DFT results

HSE06 gives a N-on-O substitution adjacent to a Mg-on-Hf substitution (N_O–Mg_Hf) in HfO2 (hafnium oxide) (#29) (charge +2, spin 1/2, on the O site with 3 Hf at a mean 2.10 Å, about C1 symmetry, nucleus: O with 1 N at 1.34 Å, 1 Mg at 2.09 Å and 2 Hf at 2.39 to 2.83 Å, 1.34 Å from the atom with the most spin) (remark: the electron may be partly the host's own) a site-projected net spin of p character (PAW sphere) of 0.156 electrons. HSE06 gives Li on Ga's site next to interstitial Li in wurtzite GaN (P63mc) (charge +1, spin 1, about Cs symmetry, nucleus: N with 4 Ga at 1.93 to 1.95 Å, 2.98 Å from the atom with the most spin, mean of 2 alike) a site-projected net spin of p character (PAW sphere) of 0.043 electrons. HSE06 predicts that an Os-on-Ga substitution (Os_Ga) in InGaZnO4 (IGZO) (#10) (Ga and Zn ordered in rows, charge 0, spin 3/2, about Cs symmetry, nucleus: O with 2 Ga at 1.87 to 2.14 Å and 2 Zn at 1.98 Å, 3.63 Å from the atom with the most spin) has a site-projected net spin of p character (PAW sphere) of 0.010 electrons. HSE06 predicts that B on Si's site next to B on Si's site in HfSiO4 (I41/amd) (charge -1, spin 1/2, about C1 symmetry, nucleus: O with 1 B at 1.44 Å and 2 Hf at 2.13 to 2.21 Å, 2.48 Å from the atom with the most spin) (remark: this charge is never the stable one) has a site-projected net spin of p character (PAW sphere) of 0.043 electrons. HSE06 gives a Ru-on-Al substitution (Ru_Al) in wurtzite aluminum nitride (charge 0, spin 1/2, about C1 symmetry, nucleus: N with 3 Al at 1.84 to 1.88 Å and 1 Ru at 2.02 Å, 2.02 Å from the atom with the most spin, the higher in isotropic coupling's size of 2 such) a site-projected net spin of p character (PAW sphere) of 0.035 electrons. HSE06 gives a Mg-on-Ti substitution adjacent to an Al-on-Ti substitution (Mg_Ti–Al_Ti) in rutile titanium dioxide (#136) (charge 0, spin 1/2, about C1 symmetry, nucleus: O with 3 Ti at 1.92 to 2.03 Å, 2.98 Å from the atom with the most spin) (remark: a lower, rearranged state exists) a site-projected net spin of p character (PAW sphere) of 0.024 electrons. HSE06 predicts that Al on B's site next to Si on B's site in h-BN (P63/mmc) (at the measured lattice, charge 0, spin 1/2, about C1 symmetry, nucleus: N with 3 B at 1.44 to 1.45 Å, 3.12 Å from the atom with the most spin) has a site-projected net spin of p character (PAW sphere) of 0.028 electrons. HSE06 predicts that a Zr-on-Si substitution adjacent to a C-on-O substitution (Zr_Si–C_O) in quartz (silica) (#154) (charge +1, spin 1/2, about C1 symmetry, nucleus: O with 1 Si at 1.61 Å and 1 Zr at 1.93 Å, 2.8 Å from the atom with the most spin) (remark: a lower, rearranged state exists) has a site-projected net spin of p character (PAW sphere) of 0.023 electrons. HSE06 gives N on the O site adjacent to a B-on-Si substitution (N_O–B_Si) in sinoite (disilicon dinitride oxide) (charge +1, spin 1/2, about C1 symmetry, nucleus: N with 1 N at 1.53 Å and 1 Si at 1.75 Å, part of the defect and with the most spin) a site-projected net spin of p character (PAW sphere) of 0.560 electrons. HSE06 predicts that a Ca-on-Ga substitution adjacent to an Al-on-Ga substitution (Ca_Ga–Al_Ga) in beta-gallium oxide (charge 0, spin 1/2, on the Ga site with 6 O at a mean 2.00 Å and the Ga site with 6 O at a mean 2.00 Å, about C1 symmetry, nucleus: O with 3 Ga at 1.84 to 1.96 Å, 2.89 Å from the atom with the most spin) has a site-projected net spin of p character (PAW sphere) of 0.034 electrons. HSE06 gives a Ge-on-La substitution (Ge_La) in hexagonal lanthanum oxide (#164) (charge -2, spin 1/2, about C1 symmetry, nucleus: O with 3 La at 2.24 to 2.33 Å, 2.66 Å from the atom with the most spin) (remark: this charge is never the stable one) a site-projected net spin of p character (PAW sphere) of 0.025 electrons. HSE06 predicts that Mg on Al's site next to Si on Al's site in alpha-Al2O3 (R-3c) (charge -1, spin 1/2, about C1 symmetry, nucleus: O with 3 Al at 1.79 to 1.92 Å, 2.35 Å from the atom with the most spin) (remark: this charge is never the stable one) has a site-projected net spin of p character (PAW sphere) of 0.060 electrons.